Simulation summary

Crystal & Space group & Case & Method & Remark & Energy of formation [eV per atom] \\
\hline
BiNa2SbO4 & C2, no. 5 & - & DFT-r2SCAN & - & -1.55 \\
Y5Zr3N8 & R-3m & - & DFT-r2SCAN & - & -1.99 \\
ZrLuSi2 & Amm2, no. 38 & - & MS-B86bl & doubtful: it includes the strain energy of another functional's geometry & -0.82 \\
Zn6MgSe5Te2 & R3m, no. 160 & - & DFT-PBEsol & - & -0.61 \\
GeSn6C & Amm2, no. 38 & - & DFT (LDA) & - & 0.43 \\
Ca2SrBaSe8 & P422, no. 89 & - & DFT-HSE06 & - & -1.47 \\
BiScO4 & Cmmm, no. 65 & - & DFT-PBEsol & - & -2.05 \\
MgCaRb2Sb2 & Ima2, no. 46 & - & DFT-PBEsol & - & -0.69 \\
Al4GeO4 & Cmc21, no. 36 & - & DFT-HSE06 & - & -2.23 \\
Al6Cu3Ag & P3m1, no. 156 & - & DFT-r2SCAN & - & -0.12 \\
Ba3SSe2 & P-3m1, no. 164 & - & DFT (LDA) & - & -2.12 \\
MoLi6O6 & R-3, no. 148 & - & DFT-HSE06 & - & -2.12 \\
Al2MnTa & P4/mmm, no. 123 & - & DFT (LDA) & - & -0.20 \\
InMgB4 & P6/mmm, no. 191 & - & RPA@r2SCAN & - & 0.16 \\
GaAl3Ru4Ti4Nb4 & P-43m, no. 215 & - & DFT-r2SCAN & - & -0.45 \\
Zn3MgS4 & P3m1, no. 156 & - & DFT-PBEsol & - & -0.95 \\
Li3Ge & Fm-3m, no. 225 & - & SevenNet-l3i5 (machine-learned potential) & - & -0.34 \\
Hf2CuZnO6 & R3, no. 146 & - & DFT-PBEsol & - & -2.45 \\
Ba4Se3 & R-3m, no. 166 & - & rev-vdW-DF2 & - & -1.78 \\
NiCo2TiSi5 & P3m1, no. 156 & - & RPA@r2SCAN & - & -0.36 \\
SnGeSi8 & Imm2, no. 44 & - & DFT-PBEsol & - & 0.06 \\
Y4SiPTeSe & Imma, no. 74 & C2/m order with 50% unlike pairs & DFT-HSE06 & doubtful: it includes the strain energy of another functional's geometry & -1.66 \\
Fe9CoPt2 & C2/m & - & SevenNet-l3i5 (machine-learned potential) & - & -0.14 \\
Pt2SnSSe5 & P3m1, no. 156 & - & DFT-r2SCAN & doubtful: it includes the strain energy of another functional's geometry & -0.43 \\